Crystal  Space group  Functional  DOS within ~0.4 eV of EF [states/eV per atom]  Spin polarization near EF [%]  Largest atomic spin magnetic moment [μ_B]
FeInMn2N  P4/mmm  DFT (r2SCAN)  0.593  -43.09  3.274